DFT results

According to DFT (r2SCAN), R8 silicon (biaxial ε$_{∥}$ = +2%, (0001) plane) has a strain energy of 8.982 meV/atom and an average in-plane normal stress (+ tensile, − compressive) of 3.938 GPa.